DFT results

- amorphous InGaZnO4 (cooled at 270 K/ps), Zn atom (bonded to 4 O; to 5 O without the defect; 3.89 Å from the defect) at an O vacancy (charge +2; the missing O was bonded to 1 In, 1 Ga and 1 Zn; nearest metals Zn at 1.7 Å, In at 2.1 Å, Ga at 2.9 Å, Zn at 3.2 Å and Zn at 3.5 Å): LAK on r²SCAN geometries (remark: such values missed their lab check; a learned potential made the glass; includes a lasting rearrangement of the glass) ⁶⁷Zn NQCC (C_Q) -20.7 MHz